Computed values

TiNbRu2 (P4/mmm), (110)-oriented surface, 6.5-Å-thick slab; DFT-r2SCAN (remark: doubtful); density of states within about 0.2 eV of the Fermi level: 0.682 states/eV per atom
HfZrSe4 (R-3m); DFT-r2SCAN; density of states within about 0.2 eV of the Fermi level: 0.219 states/eV per atom
Ru2ZnGe (P4/mmm), (110)-oriented surface, 8.4-Å-thick slab; DFT-r2SCAN; density of states within about 0.2 eV of the Fermi level: 1.179 states/eV per atom
PbGeCSi (R3m); SCAN; density of states within about 0.2 eV of the Fermi level: 0.057 states/eV per atom
SiC (P63/mmc), (10-10) surface, 7.4 Å film; DFT (LDA); density of states within about 0.2 eV of the Fermi level: 0.431 states/eV per atom
tricopper silicide, (100) surface slab, approx. thickness 7 Å, Ag instead of the outermost Cu; DFT-PBE; density of states within about 0.2 eV of the Fermi level: 0.357 states/eV per atom
TiNbRu4Al2 (R-3m), (10-10) surface, 5.0 Å film; WC; density of states within about 0.2 eV of the Fermi level: 0.751 states/eV per atom
CrB2, (11-20) film, about 7 Å thick, with Mo for the outermost Cr; DFT (LDA); density of states within about 0.2 eV of the Fermi level: 0.698 states/eV per atom; largest spin moment on one atom: 0.017 μB
zirconium, (0001) surface slab, approx. thickness 13 Å, Ti instead of the outermost Zr; DFT-PBEsol; density of states within about 0.2 eV of the Fermi level: 1.362 states/eV per atom; spin polarisation near the Fermi level: 5.45 %; largest spin moment on one atom: 0.557 μB
ZrGa3, (100) surface slab, approx. thickness 10 Å, Cd instead of the outermost Ga; DFT (LDA); density of states within about 0.2 eV of the Fermi level: 0.640 states/eV per atom
TiNbO4 (Cmmm), (100)-oriented surface, 6.6-Å-thick slab; DFT (LDA); density of states within about 0.2 eV of the Fermi level: 0.457 states/eV per atom
4H-niobium diselenide (P-6m2), two-dimensional crystal, 2L; DFT-r2SCAN; density of states within about 0.2 eV of the Fermi level: 0.889 states/eV per atom
orthorhombic NiGe (Pnma), (010) surface, 8.6 Å film; DFT-PBEsol; density of states within about 0.2 eV of the Fermi level: 0.505 states/eV per atom
tin (Cmce); DFT-PBEsol; density of states within about 0.2 eV of the Fermi level: 0.565 states/eV per atom
CoNiSi4 (Pmmn), (100)-oriented surface, 3.8-Å-thick slab; DFT-r2SCAN; density of states within about 0.2 eV of the Fermi level: 0.393 states/eV per atom
HfNi2GaAs (I4mm), (100)-oriented surface, 3.8-Å-thick slab; DFT-PBE; density of states within about 0.2 eV of the Fermi level: 0.581 states/eV per atom
RuNiGe2 (P4/mmm), (110)-oriented surface, 8.5-Å-thick slab; revPBE; density of states within about 0.2 eV of the Fermi level: 0.653 states/eV per atom
RuCoPtNi (P4mm), (110)-oriented surface, 7.4-Å-thick slab; DFT-PBEsol; density of states within about 0.2 eV of the Fermi level: 1.509 states/eV per atom; spin polarisation near the Fermi level: -5.03 %; largest spin moment on one atom: 1.550 μB
PdNiSi2 (Pmn21), (100)-oriented surface, 8.5-Å-thick slab; DFT-PBEsol; density of states within about 0.2 eV of the Fermi level: 0.415 states/eV per atom
zirconium ditelluride (P-3m1), two-dimensional crystal, number of layers: 1; rSCAN; density of states within about 0.2 eV of the Fermi level: 0.294 states/eV per atom
zirconium diselenide (P63/mmc), two-dimensional crystal, 5L; DFT (LDA) (remark: doubtful); density of states within about 0.2 eV of the Fermi level: 0.212 states/eV per atom
InMnPCl (R3m), two-dimensional crystal, 2L; rev-vdW-DF2; density of states within about 0.2 eV of the Fermi level: 0.604 states/eV per atom; spin polarisation near the Fermi level: -50.39 %; largest spin moment on one atom: 2.787 μB
Ni2AuAlSb2 (R3m); DFT-PBEsol; density of states within about 0.2 eV of the Fermi level: 0.403 states/eV per atom
ZrTaN2 (P-3m1); DFT-PBEsol; density of states within about 0.2 eV of the Fermi level: 0.405 states/eV per atom; mean Fermi velocity: 4.954 10⁵ m/s
CoNiCu2Al6 (P3m1), (11-20) surface, 4.0 Å film; DFT-r2SCAN; density of states within about 0.2 eV of the Fermi level: 0.637 states/eV per atom
AuCu2Sn (Ama2), (100)-oriented surface, 4.3-Å-thick slab; DFT-PBE; density of states within about 0.2 eV of the Fermi level: 0.408 states/eV per atom
Sc2PtZn, (110) surface slab, approximately 9 Å thick; DFT-PBE; density of states within about 0.2 eV of the Fermi level: 0.768 states/eV per atom
In3Te4 (R-3m), two-dimensional crystal, number of layers: 1; DFT (LDA); density of states within about 0.2 eV of the Fermi level: 0.194 states/eV per atom
CoAg2Cu (P4mm), (110)-oriented surface, 7.7-Å-thick slab; DFT (LDA); density of states within about 0.2 eV of the Fermi level: 0.857 states/eV per atom; spin polarisation near the Fermi level: -69.84 %; largest spin moment on one atom: 1.643 μB
TaV (Cmmm), (100) surface, 8.0 Å film; DFT-PBEsol; density of states within about 0.2 eV of the Fermi level: 1.134 states/eV per atom
hcp Y (P63/mmc); DFT (LDA); density of states within about 0.2 eV of the Fermi level: 1.960 states/eV per atom; mean Fermi velocity: 2.560 10⁵ m/s
rutile rhodium dioxide, (001)-oriented surface, 4.6-Å-thick slab; DFT-PBE; density of states within about 0.2 eV of the Fermi level: 1.060 states/eV per atom